DFT results

Crystal; Space group; System; Method; Remark; Volume [Å³ per atom]
Ba₂Sr₂V₃O₁₀; Fmm2; -; PBE+U; -; 13
RhCo; P6̄m2; -; rev-vdW-DF2; -; 13
KLaTiNbO6; F-43m; +1.6% uniaxial strain along [111]; PBEsol; -; 12
FeIr3; Pm-3m; -; revPBE; not the ground state; 14